First-principles data

crystal  system  functional  ECN(Bi)  mean bond length around Bi [Å]  ECN(Zr)  mean bond length around Zr [Å]  ECN(O)  mean bond length around O [Å]
monoclinic ZrO2, space group P21/c, doped with bismuth (6.25% of cation sites) and containing 1.56% compensating oxygen vacancies  fully relaxed, single Zr30Bi2O63 SQS  r2SCAN+rVV10  6.0  2.292  6.7  2.143  3.4  2.148